| Formula | Symmetry | Functional | Mean electron mass [m_e] |
|---|---|---|---|
| C₂₄H₂₀BRb | I4̄2m | r2SCAN+rVV10 | 3.10 |
| Rb2MgBr4 | I4/mmm | r2SCAN+rVV10 | 0.36 |